Computed values

Zn/Ti co-substituted wurtzite GaN with cation-site fractions of 16.7% Zn and 16.7% Ti, (0001) thin film under -2% biaxial strain, one quasirandom Ga32Zn8Ti8N48 supercell | r2SCAN+rVV10 | effective coordination number of Ga 3.9 | mean bond length of Ga 1.928 Å | effective coordination number of Zn 3.9 | mean bond length of Zn 2.001 Å | effective coordination number of Ti 3.9 | mean bond length of Ti 1.911 Å
aqueous half-reaction [MoO3F(OH)(H2O)]²⁻ + H⁺ + e⁻ ⇌ [MoOF(OH)4]²⁻ | ωB97M-V/SMD//B3LYP-D4 with 12 explicit outer waters (remark: the method's mean absolute error on like measurements is 0.19 V) | standard reduction potential vs SHE 0.20 V
bixbyite In2O3 in Ia-3, In-site Ru, lowest formation energy configuration for each q | r2SCAN meta-GGA (remark: the supercell may bias an open shell's anisotropy; not checked against measurements) | slope of the formation energy with tensile biaxial strain in the (001) plane (charge +2, Fermi level at the valence band top) 41 meV/% | slope of the formation energy with tensile strain under uniaxial stress along [110] (charge +2, Fermi level at the valence band top, minimum over orientations) -3 meV/% | slope of the formation energy with tensile strain under uniaxial stress along [110] (charge +2, Fermi level at the valence band top, maximum over orientations) 31 meV/%
H2O(ad) + I(ad) → HI(ad) + OH(ad) on RhSi(011) (MnP prototype, Si termination, b < a < c) | optB88-vdW//rev-vdW-DF2 (remark: not checked against measurements) | reaction energy (each species adsorbed separately) 0.30 eV
amorphous Ga-Zn mixed oxide with a molar Ga-to-Zn ratio of 5:1, O atom (bonded to 3 Ga; 2.69 Å from the defect) at an O vacancy holding one H (charge +1; as H on metal; the missing O was bonded to 2 Ga and 2 Zn; nearest metals Ga at 1.9 Å, Zn at 2.0 Å, Zn at 2.3 Å, Ga at 2.4 Å and Ga at 3.2 Å) | HSE06 on r2SCAN geometries (remark: such values missed their lab check; a learned potential made the glass) | quadrupole coupling C_Q of ¹⁷O 6.58 MHz
boron–manganese neutral-atom pair in isolation, lowest-lying state found, measured from the free-atom dissociation limit | scalar-relativistic r2SCAN (remark: not checked against measurements) | interaction energy (0.1 Å apart) 9058.5 eV | interaction energy (0.125 Å apart) 6341.7 eV | interaction energy (0.15 Å apart) 4652.9 eV | interaction energy (0.2 Å apart) 2703.6 eV | interaction energy (0.25 Å apart) 1674.2 eV | interaction energy (0.3 Å apart) 1093.4 eV
the reaction CH2CHC* → CHCHC* + H* on Si-terminated hexagonal MoSi2(10-11) | harmonic transition-state theory on rev-vdW-DF2 (remark: this method missed its lab check on barriers) | log10 of the forward rate constant in s⁻¹ (200 °C) 8.0 | log10 of the forward rate constant in s⁻¹ (300 °C) 8.8 | log10 of the forward rate constant in s⁻¹ (400 °C) 9.4 | log10 of the backward rate constant in s⁻¹ (300 °C, per site at unit coverages) 5.4
reaction IrO(Cp)* → Ir(Cp)* + O* on Ir(111) | harmonic transition-state theory on optB88-vdW//rev-vdW-DF2 (remark: the same calculation in rev-vdW-DF2 missed its lab check on barriers; the barrier may be far too high, as the path may not begin at the reactant's lowest pose) | log10 of the forward rate constant in s⁻¹ (200 °C) 8.4 | log10 of the forward rate constant in s⁻¹ (300 °C) 9.4 | log10 of the forward rate constant in s⁻¹ (400 °C) 10.2 | log10 of the backward rate constant in s⁻¹ (300 °C, per site at unit coverages) 6.1